Within r²SCAN+rVV10, Na₂Hf(OH)₆ (R3̄, No. 148) is found to have a mean Bader effective charge QB of Na of 0.88 e, a mean Bader effective charge QB of Hf of 2.77 e, a mean Bader effective charge QB of O of -1.34 e and a mean Bader effective charge QB of H of 0.58 e.
Pd₃PtIn₂Te₆ (P3̄m1, No. 164) was studied in r²SCAN+rVV10, where its mean Bader effective charge QB of Pd equals -0.35 e, its mean Bader effective charge QB of Pt equals -0.41 e, its mean Bader effective charge QB of In equals 0.62 e and its mean Bader effective charge QB of Te equals 0.03 e.
C15 CsBi₂ was studied in r²SCAN+rVV10, where its mean Bader effective charge QB of Cs equals 0.66 e and its mean Bader effective charge QB of Bi equals -0.33 e.
Within r²SCAN+rVV10, C16H10F10KNO (P-1) is found to have a mean Bader effective charge QB of K of 0.89 e, a mean Bader effective charge QB of C of 0.50 e, a mean Bader effective charge QB of O of -1.14 e, a mean Bader effective charge QB of N of -1.29 e, a mean Bader effective charge QB of H of 0.02 e and a mean Bader effective charge QB of F of -0.67 e.
Cu₄GaSn (Cmcm, No. 63) was studied in DFT-r2SCAN, where its mean Bader effective charge QB of Cu equals -0.12 e, its mean Bader effective charge QB of Ga equals 0.24 e and its mean Bader effective charge QB of Sn equals 0.24 e.
Zr₂Ru (Cmcm, No. 63) was studied in DFT-r2SCAN, where its mean Bader effective charge QB of Zr equals 0.93 e and its mean Bader effective charge QB of Ru equals -1.85 e.
Li4SnSe4 (Pnma) was studied in DFT-r2SCAN, where its mean Bader effective charge QB of Li equals 0.89 e, its mean Bader effective charge QB of Sn equals 1.30 e and its mean Bader effective charge QB of Se equals -1.22 e.
YFeO₄ (I4₁/amd, No. 141) was studied in r²SCAN+U, where its mean Bader effective charge QB of Y equals 2.31 e, its mean Bader effective charge QB of Fe equals 1.90 e and its mean Bader effective charge QB of O equals -1.05 e.
Mo₂Rh₉Zn (P4/mmm, No. 123) was studied in DFT-r2SCAN, where its mean Bader effective charge QB of Mo equals 1.07 e, its mean Bader effective charge QB of Rh equals -0.29 e and its mean Bader effective charge QB of Zn equals 0.49 e.
Within DFT-r2SCAN, SrPd₂Sb (Pna2₁, No. 33) is found to have a mean Bader effective charge QB of Sr of 1.40 e, a mean Bader effective charge QB of Pd of -0.63 e and a mean Bader effective charge QB of Sb of -0.14 e.
Sr₂BiAlO₆ (P2₁/c, No. 14) was studied in DFT-r2SCAN, where its mean Bader effective charge QB of Sr equals 1.62 e, its mean Bader effective charge QB of Bi equals 2.62 e, its mean Bader effective charge QB of Al equals 2.60 e and its mean Bader effective charge QB of O equals -1.41 e.
Mg6PtAg5 (Cmmm) was studied in DFT-r2SCAN, where its mean Bader effective charge QB of Mg equals 1.57 e, its mean Bader effective charge QB of Pt equals -2.53 e and its mean Bader effective charge QB of Ag equals -1.38 e.
Ba₂Zn₂Si (C2/m, No. 12) was studied in DFT-r2SCAN, where its mean Bader effective charge QB of Ba equals 1.16 e, its mean Bader effective charge QB of Zn equals -0.59 e and its mean Bader effective charge QB of Si equals -1.15 e.
HfRuGe₂ (Pbam, No. 55) was studied in DFT-r2SCAN, where its mean Bader effective charge QB of Hf equals 1.59 e, its mean Bader effective charge QB of Ru equals -0.68 e and its mean Bader effective charge QB of Ge equals -0.45 e.
Within DFT-r2SCAN, CrNi₇ (P6̄m2, No. 187) is found to have a mean Bader effective charge QB of Cr of 0.80 e and a mean Bader effective charge QB of Ni of -0.11 e.
Within r²SCAN+U, K₃HgNi₂F₉ (P3̄m1, No. 164) is found to have a mean Bader effective charge QB of K of 0.90 e, a mean Bader effective charge QB of Hg of 1.32 e, a mean Bader effective charge QB of Ni of 1.49 e and a mean Bader effective charge QB of F of -0.78 e.
Within DFT-r2SCAN, Sc₃P₂Se (P6₃/mmc, No. 194) is found to have a mean Bader effective charge QB of Sc of 1.68 e, a mean Bader effective charge QB of P of -1.83 e and a mean Bader effective charge QB of Se of -1.37 e.
CsCl-type EuS was studied in DFT-r2SCAN, where its mean Bader effective charge QB of Eu equals 1.42 e and its mean Bader effective charge QB of S equals -1.42 e.
Within DFT-r2SCAN, ScPdAl3 (Pnma) is found to have a mean Bader effective charge QB of Sc of 1.47 e, a mean Bader effective charge QB of Pd of -3.81 e and a mean Bader effective charge QB of Al of 0.78 e.
Within DFT-r2SCAN, LaSn (Cmcm, No. 63) is found to have a mean Bader effective charge QB of La of 1.31 e and a mean Bader effective charge QB of Sn of -1.31 e.
Within DFT-r2SCAN, Gd₂CoSn₄ (Amm2, No. 38) is found to have a mean Bader effective charge QB of Gd of 1.46 e, a mean Bader effective charge QB of Co of -0.59 e and a mean Bader effective charge QB of Sn of -0.58 e.
Li3BiMnO6 (C2) was studied in r²SCAN+U, where its mean Bader effective charge QB of Li equals 0.91 e, its mean Bader effective charge QB of Bi equals 2.56 e, its mean Bader effective charge QB of Mn equals 1.99 e and its mean Bader effective charge QB of O equals -1.21 e.
Within r²SCAN+U, Pb2CdNpO6 (P21/c) is found to have a mean Bader effective charge QB of Pb of 1.41 e, a mean Bader effective charge QB of Cd of 1.35 e, a mean Bader effective charge QB of Np of 2.77 e and a mean Bader effective charge QB of O of -1.16 e.
Within DFT-r2SCAN, HfZrNb2 (Cmm2) is found to have a mean Bader effective charge QB of Hf of 0.10 e, a mean Bader effective charge QB of Zr of 0.33 e and a mean Bader effective charge QB of Nb of -0.22 e.
Ba₃Ga₂Si₄ (C2/m, No. 12) was studied in DFT-r2SCAN, where its mean Bader effective charge QB of Ba equals 1.14 e, its mean Bader effective charge QB of Ga equals -0.34 e and its mean Bader effective charge QB of Si equals -0.69 e.
V2Rh2Au (P4/mbm) was studied in DFT-r2SCAN, where its mean Bader effective charge QB of V equals 1.20 e, its mean Bader effective charge QB of Rh equals -0.93 e and its mean Bader effective charge QB of Au equals -0.54 e.
Within DFT-r2SCAN, Gd(OH)S (P21/m) is found to have a mean Bader effective charge QB of Gd of 2.08 e, a mean Bader effective charge QB of O of -1.33 e, a mean Bader effective charge QB of H of 0.59 e and a mean Bader effective charge QB of S of -1.33 e.
La2Ag2Al (C2/m) was studied in DFT-r2SCAN, where its mean Bader effective charge QB of La equals 1.29 e, its mean Bader effective charge QB of Ag equals -1.39 e and its mean Bader effective charge QB of Al equals 0.19 e.
Within DFT-r2SCAN, Ti₄AsN₃ (P6₃/mmc, No. 194) is found to have a mean Bader effective charge QB of Ti of 1.69 e, a mean Bader effective charge QB of As of -1.21 e and a mean Bader effective charge QB of N of -1.85 e.
CoSbS (Pca2₁, No. 29) was studied in DFT-r2SCAN, where its mean Bader effective charge QB of Co equals 0.25 e, its mean Bader effective charge QB of Sb equals 0.48 e and its mean Bader effective charge QB of S equals -0.73 e.
C₁₀H₁₂N₂O₁₀S₂Zn (P2₁/c, No. 14) was studied in r²SCAN+rVV10, where its mean Bader effective charge QB of N equals -1.38 e, its mean Bader effective charge QB of H equals 0.37 e, its mean Bader effective charge QB of Zn equals 1.45 e, its mean Bader effective charge QB of C equals 0.34 e, its mean Bader effective charge QB of O equals -1.34 e and its mean Bader effective charge QB of S equals 3.43 e.
CrIrPd₂ (P4/mmm, No. 123) was studied in DFT-r2SCAN, where its mean Bader effective charge QB of Cr equals 1.08 e, its mean Bader effective charge QB of Ir equals -0.56 e and its mean Bader effective charge QB of Pd equals -0.26 e.